[HSE06 hybrid DFT] a regular Si-Si bond with added 2 H near the interface of Si4O5N2 on Si(001), 1.0 Å into the Si from interface 1 (remark: one site in one model; not checked against measurements): binding energy (positive if bound) relative to 2 separate atoms of interstitial H 5.5 Å into the Si (Fermi level at the VBM of Si) = 1.46 eV, binding energy (positive if bound) relative to 2 separate atoms of interstitial H 5.5 Å into the Si (Fermi level at mid-gap of Si) = 2.57 eV, binding energy (positive if bound) relative to 2 separate atoms of interstitial H 5.5 Å into the Si (Fermi level at the CBM of Si) = 2.52 eV